compound; space group; system; functional; result
half-Heusler GePtTi; F4̄3m; -; r²SCAN; enthalpy of formation -0.98 eV per atom
Cd₂SeTe; P4̄m2; P substituting for Te, 1 in 8; LDA; "cell parameter a 4.353 angstrom; c-axis lattice parameter 6.132 angstrom; average distance from the dopant site to its 4 nearest neighbors 2.452 angstrom; change in cell volume per atom -2.160 %"